DFT (PBE) predicts that Nb3AsP2 (Cm) (Cm-ordered, unlike-pair fraction 25%) has an E_form of -0.92 eV per atom.
MACE-MPA-0 (machine-learned potential) predicts that lanthanum scandate (P2/m) has an E_form of -3.52 eV per atom.